First-principles data

With RPBE//rev-vdW-DF2, we obtain for adsorbed CH2CHCHC on Al/Sc-terminated Al3Sc(111) (remark: the same calculation in rev-vdW-DF2 missed its lab check) a ΔE_form (ref. CH4(g) and H2(g)) of 5.50 eV.

With DD-PBE0, we obtain for an interstitial O2 molecule in amorphous In-Ga-Zn oxide (In:Ga:Zn = 1:3:6) (at a site beside a void where it rests at charge 0 as a triplet O2 molecule, with O bonded to Zn at 2.32 Å, and O bonded to no metal, Fermi level at the conduction band minimum, against O2 gas) (remark: a learned potential made the glass; not checked against measurements, and a related check on crystals missed; without dispersion; one site in one model; includes a lasting rearrangement of the glass) an E_form, charge state -2 of -1.73 eV.

With HISS, we obtain for oxygen interstitial (O_i) in a-In-Ga-Zn-O with In:Ga:Zn = 4:1:1 (at a site where it rests at charge 0 as a peroxide ion, with O bonded to Ga at 1.94 Å, Zn at 2.11 Å, In at 2.47 Å, and O bonded to In at 2.25 Å, In at 2.29 Å, Fermi level at the conduction band minimum, against ½O2) (remark: a learned potential made the glass; not checked against measurements, and a related check on crystals missed; a single hole may be bound too weakly; one site in one model) an E_form, charge state -1 of -0.44 eV.

With RPBE//rev-vdW-DF2, we obtain for Rh(CH2CHCCH2)Cp adsorbed on Rh(211) (remark: the same calculation in rev-vdW-DF2 missed its lab check) an E_form (ref. Rh(s), CH4(g), H2(g)) of 10.26 eV.

With DFT-HSE06, we obtain for a single F-for-O substitution in an amorphous oxide with cation composition In:Ga:Zn = 3:2:1 (in place of an O atom that was bonded to Ga at 1.88 and 1.89 Å and In at 2.25 and 2.29 Å, Fermi level at the bottom of the conduction band, with 1/2 F2 and 1/2 O2 as references) (remark: a learned potential made the glass; not checked against measurements; one site in one model; includes a lasting rearrangement of the glass) an E_form, charge state -1 of 0.80 eV.

Calculations on oxygen interstitial (O_i) in a-In-Ga-Zn-O with In:Ga:Zn = 10:1:1 (at a site where it rests at charge 0 as a peroxide ion, with O bonded to In at 2.12 Å, Ga at 2.15 Å, and O bonded to In at 2.17 Å, In at 2.18 Å, Fermi level at the conduction band minimum, against ½O2) with DD-PBE0 (remark: a learned potential made the glass; not checked against measurements, and a related check on crystals missed; one site in one model) yield an E_form, charge state 0 of 0.78 eV and an E_form, charge state -2 of -1.09 eV.

Calculations on Al(CH3)3F adsorbed on Ru(0001) with RPBE//rev-vdW-DF2 (remark: the same calculation in rev-vdW-DF2 missed its lab check; a bond is so stretched that an adsorbate may be little more than its pieces; a pose with a barely broken bond is lower; some starts fell apart, so it may be short-lived) yield a ΔE_form (ref. Al(s), CH4(g), HF(g), H2(g)) of 0.23 eV.

With DFT-r2SCAN, we obtain for W vacancy in amorphous W64B20N16 (sample mean, one value per site) (remark: not checked against measurements; a learned potential made the glass; sites were chosen for an easy hop of the host's atom) a vacancy formation energy relative to bulk W of 1.84 eV.

With r2SCAN+rVV10//rev-vdW-DF2, we obtain for adsorbed Ti(CH2) on Al-terminated Al3Ti(110) (remark: the same calculation in rev-vdW-DF2 missed its lab check; the program warned about an electronic state) an E_form (ref. Ti(s), CH4(g), H2(g)) of 0.90 eV.

With HSE06 (relaxed in HSE06), we obtain for V_O in amorphous In-Ga-O (In:Ga = 1:5 at. ratio) (site-averaged, EF at the CBM, relative to ½O2) (remark: a learned potential made the glass; not checked against measurements) an E_form, charge state +2 of 4.31 eV and an E_form, charge state 0 of 3.85 eV.

With DFT-HSE06, we obtain for substitutional N on the O site in amorphous Ga-Zn-O (Ga:Zn = 1:1) (for EF at the conduction band minimum and ½N2 and ½O2 reservoirs, at the oxygen site formerly bound to gallium at 1.83 and 1.88 Å and zinc at 1.99 Å) (remark: a learned potential made the glass; not checked against measurements, and a related check on crystals missed; a single hole may be bound too weakly; one site in one model) an E_form, charge state 0 of 4.33 eV.

With rev-vdW-DF2, we obtain for adsorbed Ir(C2H4)(CO)3 on Ir(111) (remark: this method missed its lab check; a ligand is bound by another atom than usual; some starts fell apart, so it may be short-lived) a ΔE_form (ref. Ir(s), CH4(g), H2O(g), H2(g)) of 4.68 eV.